Simulation summary

1. Zn2Sr3Ca (space group P4mm), lattice parameters set to BaSr3Zn2 values: BEEF-vdW density of states within about 0.2 eV of the Fermi level 0.962 states/eV per atom
2. Ta2CO (space group P3m1), lattice parameters set to Ta2CN values: DFT-LDA density of states within about 0.2 eV of the Fermi level 0.177 states/eV per atom, mean Fermi velocity 3.534 10⁵ m/s
3. In2AlMgSr2 (space group Cm): HSEsol+SOC density of states within about 0.2 eV of the Fermi level 0.345 states/eV per atom
4. TiV4C4 (space group I4/m): HSE06 hybrid DFT density of states within about 0.2 eV of the Fermi level 0.401 states/eV per atom
5. AuAgPt8 (space group P2/m): BEEF-vdW density of states within about 0.2 eV of the Fermi level 1.516 states/eV per atom
6. Sn7C (space group Pm), +3.6% [001]/[010] shear strain: DFT-LDA density of states within about 0.2 eV of the Fermi level 0.244 states/eV per atom, energy relative to the unstrained cell 3.114 meV/atom, shear stress 0.971 GPa
7. Nb5Ta4 (space group P-3m1): HISS density of states within about 0.2 eV of the Fermi level 1.185 states/eV per atom
8. Nb3Ta2Ti (space group P4/mmm), [110] axis strained uniaxially by +1.5%: WC density of states within about 0.2 eV of the Fermi level 1.686 states/eV per atom